## ordered YIn0.5Ga0.5O3 (P-6m2)
SevenNet-0+D3(BJ) (machine-learned potential) results
bulk modulus: 156 GPa

## InGaNAs (P3m1)
DFT-PBE results
bulk modulus: 68 GPa

## ordered Ge0.9Si0.1 (R3m)
GFN1-xTB (tight binding) results
bulk modulus: 69 GPa

## Hg6S4SeTe (P3m1)
DFT-PBEsol results
bulk modulus: 54 GPa

## ScLuO3 (R3)
MACE-MPA-0 (machine-learned potential) results
bulk modulus: 163 GPa

## ordered Mg0.6Zn0.4O (Immm)
MACE-MPA-0 (machine-learned potential) results
bulk modulus: 159 GPa

## rock salt cadmium telluride, constrained to the HgTe lattice
DFT-PBE results
bulk modulus: 44 GPa
measured: CdTe (6-coordinate, Fm-3m): bulk modulus = 68.7 GPa (high-pressure phase)

## Mn2PtNi5 (P4/mmm)
SevenNet-l3i5 (machine-learned potential) results
bulk modulus: 176 GPa

## cesium niobate (P4mm)
MACE-MPA-0 (machine-learned potential) results
bulk modulus: 57 GPa

## Nb3VWC5 (R3m)
PET-OMat-S (machine-learned potential) results
bulk modulus: 296 GPa

## In3AlAs3Bi (Amm2)
r²SCAN+D4 results
bulk modulus: 54 GPa

## ordered Cd0.5Zn0.5S (P3m1), constrained to the CdZnSe2 lattice
PET-OMat-S (machine-learned potential) results
bulk modulus: 29 GPa

## SnCuO2 (P4mm)
DFT (LDA) results
bulk modulus: 40 GPa

## TiAsCl (P3m1)
PBE+D3(BJ) results
bulk modulus: 37 GPa

## Sr4Sb2O (I4/mmm), on the lattice of Sr4As2O
DFT-PBE results
bulk modulus: 63 GPa

## ordered Na0.5Li0.5Ta0.5Nb0.5O3 (R3)
MACE-MPA-0 (machine-learned potential) results
bulk modulus: 91 GPa

## YSc2Al2Sb5 (R3m)
MACE-MPA-0 (machine-learned potential) results
bulk modulus: 56 GPa

## ordered Zn0.875Hg0.125S (P3m1)
MACE-MPA-0 (machine-learned potential) results
bulk modulus: 67 GPa

## Ga6P5As (Cm)
MACE-MPA-0 (machine-learned potential) results
bulk modulus: 75 GPa

## TiMoCo4 (Pmma)
PET-OMat-S (machine-learned potential) results
bulk modulus: 189 GPa

## Sc2Te2ClI (P3m1)
PET-OMAD-S+D3(BJ) (machine-learned potential) results
bulk modulus: 30 GPa

## YP (Fm-3m)
DFT-PBE results
bulk modulus: 86 GPa

## rock salt lead selenide (Fm-3m)
DFT-PBE results
bulk modulus: 47 GPa
measured: bulk modulus = 48.5 GPa

## LiIn3As2Se2 (P-4m2)
DFT-PBEsol results
bulk modulus: 42 GPa

## rock-salt GaAs (Fm-3m)
GFN1-xTB (tight binding) results
bulk modulus: 68 GPa
measured: GaAs (F-43m): bulk modulus = 76.9 GPa

## Ag3Cu3Sn2 (Pm)
MACE-MPA-0 (machine-learned potential) results
bulk modulus: 81 GPa

## Al3In (Pm-3m)
DFT-PBE results
bulk modulus: 60 GPa

## cubic germanium monosulfide (Fm-3m)
PET-OMat-S (machine-learned potential) results
bulk modulus: 64 GPa
measured: GeS (alpha-SnS type, Pnma): bulk modulus = 40.7 GPa

## Ba4TiSnO8 (C2/m)
SevenNet-0 (machine-learned potential) results
bulk modulus: 94 GPa

## YSc2InN4 (P1)
PET-OMat-S (machine-learned potential) results
bulk modulus: 168 GPa

## TaW2Mo2C5 (P3m1), ordered P3m1 structure with 7% unlike-atom pairs
PET-MAD-S 1.6 (machine-learned potential) results
bulk modulus: 292 GPa

## body-centered cubic molybdenum
DFT-PBE results
bulk modulus: 260 GPa
measured: bulk modulus = 260 GPa (bcc, 293 K, adiabatic)